We ran TDDFT on the F centre (PBE0, in an embedded cluster) on Na₃BrCl₂ (space group No. 164) and found that its TDDFT ⟨E_abs⟩ of the F center is 2.87 eV, its lowest F-center absorption energy (TDDFT) is 2.61 eV and its splitting of the F-center band components at the TD-DFT level is 0.39 eV.
We ran TDDFT on the F centre (PBE0, in an embedded cluster) on ordered CaTe₀.₂₅S₀.₇₅ (space group No. 221) and found that its TDDFT ⟨E_abs⟩ of the F center is 2.84 eV, its lowest F-center absorption energy (TDDFT) is 2.84 eV and its splitting of the F-center band components at the TD-DFT level is 0.00 eV.